DFT results

## monoclinic SnSi₄Ge₂C in Cm, No. 8, -1.5% (001) biaxial strain
DFT (LDA) results
mean biaxial stress (tension positive): -2.318 GPa

## ilmenite-type ZnGeO3 in R-3, +3% biaxial strain in the (11-20) plane
DFT-r2SCAN results
remark: doubtful: two programs disagree under PBEsol
mean biaxial stress (tension positive): 6.967 GPa

## trigonal Sn₄Ge₇Si in P3m1, No. 156, biaxially strained by -3% in the (0001) plane, cell otherwise fixed
DFT-HSE06 results
mean biaxial stress (tension positive): -4.786 GPa

## rhombohedral InGa₃P₃As in R3m, No. 160, -0.5% (0001) biaxial strain
MS0 results
mean biaxial stress (tension positive): -0.894 GPa

## TiSnPtS6 in R3, +1.2% biaxial strain in the (0001) plane
r²SCAN+D3(BJ) results
mean biaxial stress (tension positive): 1.696 GPa

## rhombohedral Sb₂S₂Se in R-3m, No. 166, -0.75% (0001) biaxial strain
rVV10 results
mean biaxial stress (tension positive): -0.717 GPa

## trigonal Ga₂AlNP₂ in P3m1, No. 156, +2% (0001) biaxial strain
TM results
mean biaxial stress (tension positive): 4.176 GPa

## tetragonal La₂FeAlO₆ in I4/m, No. 87, biaxially strained by +3% in the (001) plane, cell otherwise fixed
DFT-HSE06 results
remark: not the ground state
mean biaxial stress (tension positive): 10.64 GPa